Computed values

Crystal, Symmetry, Theory, Result
Y5Al2Bi2, Cmce, r2SCAN+rVV10, DOS at EF 0.33 per eV per atom
Sr4CoRe2O12, R-3m, r2SCAN+U, average volume of strontium atoms by Bader partitioning 15.8 Å³; average volume of cobalt atoms by Bader partitioning 8.3 Å³; average volume of rhenium atoms by Bader partitioning 8.4 Å³; average volume of oxygen atoms by Bader partitioning 12.4 Å³
La2Rh3ZnSn4, P-4m2, r²SCAN, lightness (L*) 75; colour parameter a* 0.00; CIELAB yellow-blue coordinate b* 9; chroma C* 9
Ga1 Mn3 V4, Pmmm, r²SCAN, number of electrons in occupied 3d states per V atom 3.9; barycentre of the filled part of the V 3d band referenced to the Fermi energy -1.80 eV; number of electrons in occupied 3d states per Mn atom 5.8; barycentre of the filled part of the Mn 3d band referenced to the Fermi energy -2.44 eV; number of electrons in occupied 4s states per Ga atom 1.2; barycentre of the filled part of the Ga 4s band referenced to the Fermi energy -7.18 eV
C12H32CuLi2O18, P1, r2SCAN+rVV10 shifted to the HSE06 gap, n(0) 1.54; electronic contribution to the dielectric constant 2.38; index of refraction at 589 nm 1.55; optical birefringence (λ → ∞) 0.039; optical birefringence at 589 nm 0.045; V-number 65
Rb2NpF7, C2/c, r2SCAN shifted to the HSE06 gap, "refractive index (589 nm, 11° from c) 1.58; refractive index along the b axis at 589 nm 1.62; refractive index at 589 nm for light polarized at 24° to a 1.64"
La5 Rh1 Se4, I4/mmm, r2SCAN+rVV10, B0 72 GPa
O12 P4 Sb1, P2_1, r²SCAN, number of electrons in occupied 5s states per Sb atom 1.4; centroid of the occupied Sb 5s PDOS (E_VBM = 0) -7.26 eV; number of electrons in occupied 5p states per Sb atom 1.2; centroid of the occupied Sb 5p PDOS (E_VBM = 0) -7.27 eV; number of electrons in occupied 3p states per P atom 1.0; centroid of the occupied P 3p PDOS (E_VBM = 0) -6.91 eV